Simulation summary

crystal & symmetry & method & result \\
\hline
Ag2MnFe2(PO4)3 & C2/c & HSE06 hybrid DFT & calculated min. direct gap 1.11 eV \\
triclinic AgCuCd$_2$F$_8$ & P-1 & r2SCAN+U & main component V$_{zz}$ of the EFG tensor at Cd 2.00 ×10²¹ V/m²; (V$_{xx}$ − V$_{yy}$)/V$_{zz}$ at the Cd site 0.69 \\